{"formula": "amorphous ternary oxide containing gallium and zinc in a mole ratio of 2 to 1", "case": "O atom (bonded to 2 Ga and 1 Zn; 2.58 Å from the defect) at an O vacancy (charge +2; the missing O was bonded to 2 Ga and 1 Zn; nearest metals Zn at 1.8 Å, Ga at 2.1 Å, Ga at 2.6 Å, Zn at 3.0 Å and Ga at 3.3 Å)", "xc": "DFT (r2SCAN)", "remark": "such values missed their lab check; a learned potential made the glass", "electric quadrupole coupling constant C_Q of the O-17 nucleus [MHz]": 6.34, "EFG asymmetry parameter η": 0.88}
{"formula": "amorphous ternary oxide containing indium and zinc in a mole ratio of 2 to 1", "case": "O atom (bonded to 2 In and 2 Zn; 3.09 Å from the defect) at interstitial H (charge -1; as a hydroxyl; nearest metals In at 2.4 Å, In at 2.5 Å, Zn at 2.6 Å, In at 2.7 Å and In at 2.8 Å)", "xc": "LAK on r2SCAN geometries", "remark": "such values missed their lab check; a learned potential made the glass; it may ionize in a larger cell; metals trap two of the electrons, and in HSE06 such forms are almost never as stable as charge +1; includes a lasting rearrangement of the glass", "electric quadrupole coupling constant C_Q of the O-17 nucleus [MHz]": -3.25}
{"formula": "Ga2O3 in the amorphous state", "case": "O atom (of a hydroxyl; neighbours Ga at 1.88 Å (which has 4 O), Ga at 1.94 Å (5 O); H at 0.976 Å; 0.98 Å from the defect) at interstitial H (charge +1; as a hydroxyl; nearest metals Ga at 2.4 Å, Ga at 2.5 Å, Ga at 3.0 Å, Ga at 3.1 Å and Ga at 3.2 Å)", "xc": "LAK on r2SCAN geometries", "remark": "such values missed their lab check; a learned potential made the glass", "electric quadrupole coupling constant C_Q of the O-17 nucleus [MHz]": 7.88, "EFG asymmetry parameter η": 0.87}
{"formula": "amorphous phase of In-Ga-Zn-O with 2:3:1 cation stoichiometry", "case": "O atom (bonded to 1 In and 2 Ga; 2.60 Å from the defect) at interstitial H (charge -1; as H on metal; nearest metals In at 1.7 Å, In at 3.0 Å, Ga at 3.1 Å, Ga at 3.3 Å and Ga at 3.6 Å)", "xc": "LAK on r2SCAN geometries", "remark": "such values missed their lab check; a learned potential made the glass; usually not the lowest form at this charge", "electric quadrupole coupling constant C_Q of the O-17 nucleus [MHz]": 5.22}
{"formula": "a-InGaZnO4 model prepared by cooling at 3 K/ps", "case": "O atom (bonded to 2 In and 1 Zn; to 2 In and 2 Zn without the defect; 1.69 Å from the defect) at an O vacancy (charge +2; the missing O was bonded to 2 In and 2 Zn; nearest metals Zn at 2.1 Å, In at 2.2 Å, In at 2.3 Å, Zn at 2.5 Å and Ga at 2.7 Å)", "xc": "LAK on r2SCAN geometries", "remark": "such values missed their lab check; a learned potential made the glass; includes a lasting rearrangement of the glass", "electric quadrupole coupling constant C_Q of the O-17 nucleus [MHz]": 4.66}
{"formula": "amorphous phase of In-Ga-Zn-O with 2:1:3 cation stoichiometry", "case": "O atom (bonded to 4 Zn at 1.99 to 2.03 Å), defect-free quenched configuration #6", "xc": "r2SCAN with semicore states", "remark": "such values missed their lab check; a learned potential made the glass", "electric quadrupole coupling constant C_Q of the O-17 nucleus [MHz]": -2.89}
{"formula": "amorphous ternary oxide containing indium and gallium in a mole ratio of 2 to 1", "case": "O atom (bonded to 2 In and 2 Ga at 2.03 to 2.29 Å), defect-free quenched configuration #4", "xc": "LAK on r2SCAN geometries", "remark": "such values missed their lab check; a learned potential made the glass", "electric quadrupole coupling constant C_Q of the O-17 nucleus [MHz]": 2.56}
{"formula": "amorphous ternary oxide containing gallium and zinc in a mole ratio of 5 to 1", "case": "O atom (bonded to 3 Ga and 1 Zn at 1.87 to 2.49 Å), defect-free quenched configuration #8", "xc": "LAK on r2SCAN geometries", "remark": "such values missed their lab check; a learned potential made the glass", "electric quadrupole coupling constant C_Q of the O-17 nucleus [MHz]": 3.82}
{"formula": "amorphous ternary oxide containing indium and zinc in a mole ratio of 1 to 5", "case": "O atom (bonded to 3 Zn; to 4 Zn without the defect; 2.31 Å from the defect) at an O vacancy holding one H (charge +1; as H on metal; the missing O was bonded to 4 Zn; nearest metals Zn at 1.9 Å, Zn at 2.0 Å, Zn at 2.2 Å, Zn at 2.3 Å and Zn at 2.7 Å)", "xc": "LAK on r2SCAN geometries", "remark": "such values missed their lab check; a learned potential made the glass", "electric quadrupole coupling constant C_Q of the O-17 nucleus [MHz]": 3.39}
{"formula": "amorphous ternary oxide containing gallium and zinc in a mole ratio of 1 to 5", "case": "O atom (bonded to 4 Zn; 3.84 Å from the defect) at interstitial H (charge -1; as a hydroxyl; nearest metals Ga at 2.4 Å, Zn at 2.4 Å, Zn at 2.8 Å, Zn at 3.0 Å and Zn at 3.1 Å)", "xc": "DFT (r2SCAN)", "remark": "such values missed their lab check; a learned potential made the glass; metals trap two of the electrons, and in HSE06 such forms are almost never as stable as charge +1; includes a lasting rearrangement of the glass", "electric quadrupole coupling constant C_Q of the O-17 nucleus [MHz]": -1.89, "EFG asymmetry parameter η": 0.43}
{"formula": "amorphous ternary oxide containing indium and gallium in a mole ratio of 1 to 2", "case": "O atom (bonded to 1 In and 2 Ga at 1.85 to 2.15 Å), defect-free quenched configuration #3", "xc": "r2SCAN with semicore states", "remark": "such values missed their lab check; a learned potential made the glass", "electric quadrupole coupling constant C_Q of the O-17 nucleus [MHz]": 6.18}
{"formula": "amorphous ternary oxide containing indium and gallium in a mole ratio of 1 to 5", "case": "O atom (bonded to 3 Ga; 2.95 Å from the defect) at interstitial H (charge +1; as a hydroxyl; nearest metals Ga at 2.4 Å, Ga at 2.5 Å, Ga at 2.6 Å, In at 2.8 Å and Ga at 2.8 Å)", "xc": "DFT (r2SCAN)", "remark": "such values missed their lab check; a learned potential made the glass", "electric quadrupole coupling constant C_Q of the O-17 nucleus [MHz]": 5.46, "EFG asymmetry parameter η": 0.17}
{"formula": "amorphous ternary oxide containing indium and gallium in a mole ratio of 1 to 1", "case": "O atom (bonded to 2 In and 1 Ga at 1.84 to 2.13 Å), defect-free quenched configuration #5", "xc": "LAK on r2SCAN geometries", "remark": "such values missed their lab check; a learned potential made the glass", "electric quadrupole coupling constant C_Q of the O-17 nucleus [MHz]": 4.97}
{"formula": "amorphous phase of In-Ga-Zn-O with 1:2:1 cation stoichiometry", "case": "O atom (bonded to 2 In, 1 Ga and 1 Zn; 3.44 Å from the defect) at interstitial H (charge +1; as a hydroxyl; nearest metals Zn at 2.3 Å, In at 2.4 Å, Ga at 2.6 Å, In at 2.6 Å and Ga at 2.8 Å)", "xc": "LAK on r2SCAN geometries", "remark": "such values missed their lab check; a learned potential made the glass", "electric quadrupole coupling constant C_Q of the O-17 nucleus [MHz]": 1.18}
{"formula": "amorphous ternary oxide containing gallium and zinc in a mole ratio of 1 to 1", "case": "O atom (bonded to 2 Ga and 1 Zn; 2.88 Å from the defect) at interstitial H (charge -1; as H on metal; nearest metals Ga at 1.6 Å, Ga at 2.5 Å, Zn at 2.7 Å, Ga at 2.8 Å and Zn at 3.0 Å)", "xc": "DFT (r2SCAN)", "remark": "such values missed their lab check; a learned potential made the glass; usually not the lowest form at this charge; includes a lasting rearrangement of the glass", "electric quadrupole coupling constant C_Q of the O-17 nucleus [MHz]": 3.99, "EFG asymmetry parameter η": 0.34}
{"formula": "amorphous In-Ga-Zn oxide (In:Ga:Zn = 3:2:1)", "case": "O atom (neighbours Ga at 1.81 Å (which has 4 O), Zn at 1.94 Å (3 O), In at 2.09 Å (5 O); 2.86 Å from the defect) at an O vacancy (charge 0; the missing O was bonded to 1 Ga and 3 Zn; nearest metals Zn at 1.6 Å, Ga at 1.7 Å, Zn at 2.3 Å, Zn at 2.5 Å and In at 3.2 Å)", "xc": "HSE06 on r2SCAN geometries", "remark": "such values missed their lab check; a learned potential made the glass", "electric quadrupole coupling constant C_Q of the O-17 nucleus [MHz]": 5.03, "EFG asymmetry parameter η": 0.31}
{"formula": "amorphous phase of In-Ga-Zn-O with 5:1:3 cation stoichiometry", "case": "O atom (bonded to 2 In and 2 Zn; 2.55 Å from the defect) at interstitial H (charge -1; as H on metal; nearest metals In at 1.8 Å, In at 1.9 Å, Zn at 2.8 Å, Ga at 2.9 Å and Zn at 3.2 Å)", "xc": "LAK on r2SCAN geometries", "remark": "such values missed their lab check; a learned potential made the glass; usually not the lowest form at this charge", "electric quadrupole coupling constant C_Q of the O-17 nucleus [MHz]": 0.84}
{"formula": "amorphous ternary oxide containing indium and zinc in a mole ratio of 1 to 3", "case": "O atom (bonded to 3 In; 3.70 Å from the defect) at interstitial H (charge -1; as a hydroxyl; nearest metals In at 2.4 Å, In at 2.5 Å, Zn at 2.6 Å, Zn at 2.8 Å and In at 3.0 Å)", "xc": "DFT (r2SCAN)", "remark": "such values missed their lab check; a learned potential made the glass; it may ionize in a larger cell; metals trap two of the electrons, and in HSE06 such forms are almost never as stable as charge +1", "electric quadrupole coupling constant C_Q of the O-17 nucleus [MHz]": 3.84, "EFG asymmetry parameter η": 0.23}
{"formula": "amorphous In-Ga-Zn oxide (In:Ga:Zn = 10:1:1)", "case": "O atom (bonded to 3 In; 3.08 Å from the defect) at interstitial H (charge +1; as a hydroxyl; nearest metals In at 2.5 Å, In at 2.6 Å, In at 2.6 Å, In at 2.7 Å and In at 3.2 Å)", "xc": "HSE06 on r2SCAN geometries", "remark": "such values missed their lab check; a learned potential made the glass", "electric quadrupole coupling constant C_Q of the O-17 nucleus [MHz]": 4.90}
{"formula": "amorphous phase of In-Ga-Zn-O with 1:4:1 cation stoichiometry", "case": "O atom (bonded to 1 In and 2 Ga at 1.87 to 2.06 Å), defect-free quenched configuration #4", "xc": "r2SCAN with semicore states", "remark": "such values missed their lab check; a learned potential made the glass", "electric quadrupole coupling constant C_Q of the O-17 nucleus [MHz]": 4.08}
{"formula": "In2O3 in the amorphous state", "case": "O atom (bonded to 4 In; 3.11 Å from the defect) at an O vacancy (charge 0; the missing O was bonded to 4 In; nearest metals In at 1.9 Å, In at 2.1 Å, In at 2.3 Å, In at 2.8 Å and In at 3.9 Å)", "xc": "LAK on r2SCAN geometries", "remark": "such values missed their lab check; a learned potential made the glass; the structure isn't a minimum in HSE06; it may ionize in a larger cell", "electric quadrupole coupling constant C_Q of the O-17 nucleus [MHz]": 3.19}
{"formula": "amorphous ternary oxide containing gallium and zinc in a mole ratio of 1 to 2", "case": "O atom (bonded to 1 Ga and 3 Zn; 3.23 Å from the defect) at an O vacancy (charge +2; the missing O was bonded to 1 Ga and 3 Zn; nearest metals Zn at 2.3 Å, Zn at 2.8 Å, Zn at 3.3 Å, Zn at 3.3 Å and Zn at 3.6 Å)", "xc": "HSE06 on r2SCAN geometries", "remark": "such values missed their lab check; a learned potential made the glass; includes a lasting rearrangement of the glass", "electric quadrupole coupling constant C_Q of the O-17 nucleus [MHz]": 2.75}
{"formula": "amorphous phase of In-Ga-Zn-O with 3:1:1 cation stoichiometry", "case": "O atom (bonded to 1 In, 1 Ga and 1 Zn at 1.87 to 2.13 Å), defect-free quenched configuration #7", "xc": "LAK on r2SCAN geometries", "remark": "such values missed their lab check; a learned potential made the glass", "electric quadrupole coupling constant C_Q of the O-17 nucleus [MHz]": 3.96}
{"formula": "amorphous ternary oxide containing indium and zinc in a mole ratio of 1 to 2", "case": "O atom (bonded to 1 In and 3 Zn; 2.70 Å from the defect) at an O vacancy with two H 4.3 Å away (charge 0; as two H on metals; the missing O was bonded to 4 In; the metals nearest to the vacant site are In at 2.2 Å, In at 2.7 Å, In at 2.7 Å, In at 2.9 Å and Zn at 3.0 Å)", "xc": "DFT (r2SCAN)", "remark": "such values missed their lab check; a learned potential made the glass; includes a lasting rearrangement of the glass", "electric quadrupole coupling constant C_Q of the O-17 nucleus [MHz]": 2.69, "EFG asymmetry parameter η": 0.72}